Q: What does DFT (r2SCAN) give for Ca1 Ge6 Mn6 (#191)?
A: The log moment slope with log volume is 1.15 and the hydrostatic bulk modulus is 114 GPa.